{"formula": "aqueous [Fe(NCS)(H2O)5]²⁺", "case": "octahedral, sextet, ligand bound by 1 N; ligand, in any protonation state: thiocyanate", "xc": "B3LYP-D4/C-PCM with 12 explicit outer waters", "mean iron–ligand nitrogen bond length [Å]": 1.945, "average Fe–O_w bond distance [Å]": 2.084, "hydrogen-bond number N_HB (donor: solute, acceptor: outer waters)": 10, "hydrogen-bond number N_HB (donor: outer waters, acceptor: solute)": 2}